Calculated properties

Calculations on gaseous SbCl3(PMe3)⁻ (doublet, anion of: trichloro(trimethylphosphine)antimony) with ωB97X-D3(BJ) yield a highest Hirshfeld atomic spin density on any Cl atom of 0.14 and a Hirshfeld spin population on the PMe3 ligand of 0.06.